First-principles data

| compound | space group | functional | result |
|---|---|---|---|
| TaTeO₅ | #1 | DFT (r2SCAN) | number of electrons in occupied 2p states per O atom 4.9; mean energy of the filled oxygen 2p states measured from the valence band edge -3.05 eV |
| Ag₅Br₂F₅ | #2 | DFT (r2SCAN) | number of electrons in occupied 4d states per Ag atom 9.7; mean energy of the filled silver 4d states measured from the valence band edge -2.33 eV; number of electrons in occupied 4p states per Br atom 5.4; mean energy of the filled bromine 4p states measured from the valence band edge -2.89 eV; number of electrons in occupied 2p states per F atom 5.7; mean energy of the filled fluorine 2p states measured from the valence band edge -3.81 eV |